According to r2SCAN+rVV10, the band of the scissor of NH2 bonded to Si (one mode per cell) at the reacting site after the step N-H* + SiMe3(NMe2) → N-SiMe3* + HNMe2 on β-Si3N4(10-10) with 4.5 NH2 and 4.5 NH per nm² (1.3 nm² cell) (remark: such values missed their lab check in r2SCAN+rVV10; the product may have lower forms) has an ω_harm of 1596 cm^-1 and a harmonic band position after H → D exchange of 1184 cm^-1. According to r2SCAN with a full core hole, an O atom (neighbours Ga at 1.85 Å (which has 4 O), Zn at 1.91 Å (4 O), In at 2.11 Å (5 O)) in amorphous phase of In-Ga-Zn-O with 1:1:4 cation stoichiometry (defect-free quenched configuration #5, spectral broadening 1 eV, measured ZnO peak used as the energy calibration standard) (remark: such values missed their lab check; a learned potential made the glass) has an O K-edge onset energy (σ = 0.25 Mb) of 531.92 eV, a center of gravity of the O K-edge absorption from 528 to 548 eV of 538.76 eV, an energy position of peak 1 of 4 in the O K-edge X-ray absorption near-edge structure of 534.0 eV, an E_peak (O K-edge XAS, 2nd of 4 peaks) of 537.2 eV, an E_peak (O K-edge absorption, peak 3 of 4) of 539.6 eV and an O K-edge XAS peak position (4th of 4 peaks) of 544.9 eV. At the r2SCAN-D4/SMD//B3LYP-D4 level, Si-H bond oxidation by H2O2 in aqueous solution (Si cluster model Si(SiH3)3-H) (multistep oxidation in 1 M etchant with 4 extra explicit solvent waters) (remark: this method missed its lab check) shows a Gibbs energy of activation at 25 °C taken as the largest increase from the reactants or any preceding minimum of 102.9 kJ/mol and a log10 of the pseudo-first-order Eyring rate constant per bond in s⁻¹ at 25 °C and 1 mol/L etchant of -5.2. At the r2SCAN molecular dynamics level, the recoil ejection of SiBr from the surface of HBr/Si(100) at a coverage of 0.8 HBr per nm² (starting from the clean p(2×2) buckled-dimer surface) (SiBr with 3 Si-Si bonds to the surface given 17.86 eV of translational energy straight out along the normal, its Si starting 2.09 Å under the highest atom, single run in a 1.18 nm² cell at 0 K) shows a SiBr displacement along the outward normal at t = 9.28 fs of 0.52 Å, a SiBr displacement along the outward normal at t = 18.97 fs of 1.04 Å, a SiBr displacement along the outward normal at t = 28.92 fs of 1.53 Å, a SiBr displacement along the outward normal at t = 39.22 fs of 2.01 Å, a SiBr displacement along the outward normal at t = 51.72 fs of 2.56 Å and a SiBr displacement along the outward normal at t = 62.96 fs of 3.04 Å.